When Li2O3Po (No. 67) is calculated with r²SCAN+rVV10, the convex hull distance ΔE_hull is 20 meV atom⁻¹, the E_coh is 4.03 eV/atom, the mass per unit volume is 5.12 g cm⁻³ and the ΔHf (incl. SOC) is -1.560 eV/atom. When C2Hf4Ni (No. 63) is calculated with r2SCAN meta-GGA, the free-carrier plasma frequency is 3.22 eV, the Fermi velocity vF (rms) is 3.91 ×10⁵ m/s, the product of electrical resistivity ρ and carrier mean free path λ is 19.3 ×10⁻¹⁶ Ω m², the min. plasma freq. is 1.64 eV, the ωp,max is 4.77 eV and the resistivity × MFP along the best axis is 9.32 ×10⁻¹⁶ Ω m².